Calculated properties

scalar-relativistic r2SCAN run on an isolated pair of neutral Be and O atoms, lowest electronic state found, spin-unrestricted finished: ⟨S²⟩ at 0.25 Å = 0.00, ⟨S²⟩ at 0.3 Å = 0.00, ⟨S²⟩ at 0.35 Å = 0.00, ⟨S²⟩ at 0.4 Å = 0.00, ⟨S²⟩ at 0.45 Å = 0.00, ⟨S²⟩ at 0.5 Å = 0.00
scalar-relativistic r2SCAN run on isolated neutral Ba–Ba diatomic system, lowest-energy state found, separate α and β spatial orbitals finished: ⟨S²⟩ at 0.8 Å = 6.04, ⟨S²⟩ at 0.9 Å = 2.01, ⟨S²⟩ at 1 Å = 2.01, ⟨S²⟩ at 1.1 Å = 2.01, ⟨S²⟩ at 1.2 Å = 2.00, ⟨S²⟩ at 1.3 Å = 6.01
scalar-relativistic r2SCAN run on isolated Na⁰–P⁰ atom pair, lowest-energy state found, separate α and β spatial orbitals finished: ⟨S²⟩ at 0.8 Å = 0.00, ⟨S²⟩ at 0.9 Å = 0.00, ⟨S²⟩ at 1 Å = 0.00, ⟨S²⟩ at 1.1 Å = 0.00, ⟨S²⟩ at 1.2 Å = 0.00, ⟨S²⟩ at 1.3 Å = 0.00
scalar-relativistic r2SCAN run on isolated Cd⁰–Hf⁰ atom pair, lowest-energy state found, separate α and β spatial orbitals finished: ⟨S²⟩ at 0.9 Å = 6.02, ⟨S²⟩ at 1 Å = 6.02, ⟨S²⟩ at 1.1 Å = 6.03, ⟨S²⟩ at 1.2 Å = 6.03, ⟨S²⟩ at 1.3 Å = 6.01, ⟨S²⟩ at 1.4 Å = 6.01
scalar-relativistic r2SCAN run on an isolated pair of neutral Ti and Sn atoms, lowest electronic state found, spin-unrestricted finished: ⟨S²⟩ at 2 Å = 6.08, ⟨S²⟩ at 2.2 Å = 6.15, ⟨S²⟩ at 2.4 Å = 6.03
scalar-relativistic r2SCAN run on isolated He⁰–Si⁰ atom pair, lowest-energy state found, separate α and β spatial orbitals finished: ⟨S²⟩ at 0.6 Å = 2.04, ⟨S²⟩ at 0.7 Å = 2.04, ⟨S²⟩ at 0.8 Å = 2.04, ⟨S²⟩ at 0.9 Å = 2.04, ⟨S²⟩ at 1 Å = 2.03, ⟨S²⟩ at 1.1 Å = 2.03
scalar-relativistic r2SCAN run on isolated Rb⁰–Cs⁰ atom pair, lowest-energy state found, separate α and β spatial orbitals finished: ⟨S²⟩ at 2.4 Å = 0.00, ⟨S²⟩ at 2.6 Å = 0.00, ⟨S²⟩ at 2.8 Å = 0.00, ⟨S²⟩ at 3 Å = 0.00, ⟨S²⟩ at 3.25 Å = 0.00, ⟨S²⟩ at 3.5 Å = 0.00
scalar-relativistic r2SCAN run on an isolated pair of neutral Ca and Cs atoms, lowest electronic state found, spin-unrestricted finished: ⟨S²⟩ at 0.6 Å = 0.76, ⟨S²⟩ at 0.7 Å = 0.75, ⟨S²⟩ at 0.8 Å = 0.75, ⟨S²⟩ at 0.9 Å = 0.76, ⟨S²⟩ at 1 Å = 3.76, ⟨S²⟩ at 1.1 Å = 8.76
scalar-relativistic r2SCAN run on isolated V⁰–Te⁰ atom pair, lowest-energy state found, separate α and β spatial orbitals finished: ⟨S²⟩ at 1.3 Å = 8.77, ⟨S²⟩ at 1.4 Å = 8.79, ⟨S²⟩ at 1.5 Å = 3.81, ⟨S²⟩ at 1.6 Å = 3.82, ⟨S²⟩ at 1.8 Å = 3.84, ⟨S²⟩ at 2 Å = 3.90
scalar-relativistic r2SCAN run on isolated Zr⁰–Te⁰ atom pair, lowest-energy state found, separate α and β spatial orbitals finished: ⟨S²⟩ at 2.4 Å = 2.03
scalar-relativistic r2SCAN run on isolated Hg⁰–Bi⁰ atom pair, lowest-energy state found, separate α and β spatial orbitals finished: ⟨S²⟩ at 0.45 Å = 0.75, ⟨S²⟩ at 0.5 Å = 0.76, ⟨S²⟩ at 0.6 Å = 3.75, ⟨S²⟩ at 0.7 Å = 0.75, ⟨S²⟩ at 0.8 Å = 0.75, ⟨S²⟩ at 0.9 Å = 0.75
scalar-relativistic r2SCAN run on an isolated pair of neutral Ir atoms, lowest electronic state found, spin-unrestricted finished: ⟨S²⟩ at 1 Å = 2.49, ⟨S²⟩ at 1.1 Å = 2.01, ⟨S²⟩ at 1.2 Å = 0.00, ⟨S²⟩ at 1.3 Å = 0.00, ⟨S²⟩ at 1.4 Å = 0.00, ⟨S²⟩ at 1.5 Å = 0.00